Rh3Ni (Pm-3m) by DFT-PBEsol (remark: doubtful) → magnetic moment per atom 0.5 Bohr magnetons per atom
V<sub>2</sub>CoIrNi<sub>2</sub>Si<sub>6</sub> (Pc, No. 7), 2:2 superlattice by MACE-MPA-0 (machine-learned potential) → bulk modulus B<sub>0</sub> 152 GPa
Cd₅ZnSeSTe₄ (P3m1, No. 156), (2,2) superlattice by DFT-r2SCAN → formation energy -0.6 eV/atom
MgCdTeSe (P4mm, No. 99), 4:4 superlattice by DFT-PBEsol → N(E) within ~0.4 eV of E<sub>F</sub> 0.184 states/eV per atom
L12 TmAl<sub>3</sub> by LDA+U → cell volume per atom 18 Å^3/atom
Hf<sub>2</sub>CoNi (Amm2, No. 38) by DFT-HSE06 (remark: doubtful: it includes the strain energy of another functional's geometry) → formation energy -0.3 eV/atom
Ba<sub>2</sub>Au<sub>3</sub>Al<sub>4</sub>As (P-4m2, No. 115) by PET-OMat-S (machine-learned potential) → cell volume per atom 23 Å^3/atom
BSe, ultrathin sheet, 180°-twisted bilayer, Se-on-B stacking by N12-SX → E<sub>vac</sub> − E<sub>VBM</sub> 5.8 eV
Mn<sub>4</sub>Fe<sub>2</sub>Pb<sub>3</sub>Ge<sub>3</sub> (Pmma, No. 51), 2:2 superlattice by PET-OMat-S (machine-learned potential) → cell volume per atom 17 Å^3/atom
Ru<sub>3</sub>Co<sub>2</sub>Cu (P3m1, No. 156) by MS0 (remark: doubtful: it includes the strain energy of another functional's geometry) → formation energy 0.1 eV/atom
TiCoPdIn (P4/nmm, No. 129) by PET-OMat-S (machine-learned potential) → formation energy -0.4 eV/atom
Ru<sub>3</sub>Co<sub>2</sub>Ni (P3m1, No. 156) by DFT-HSE06 (remark: doubtful: it includes the strain energy of another functional's geometry) → formation energy 0.0 eV/atom